Bi₂Se₂IBr (space group #6), +1.6% uniaxial strain along [001]
functional: r2SCAN+D4
energy relative to the unstrained structure: 0.836 meV per atom
uniaxial stress σ (positive in tension): 0.501 GPa

Cu₃VS₃Se (space group #160), +1.5% uniaxial strain along [11-20], other dimensions held
functional: PET-OMat-S (machine-learned potential)
energy relative to the unstrained structure: 0.999 meV per atom
uniaxial stress σ (positive in tension): 1.068 GPa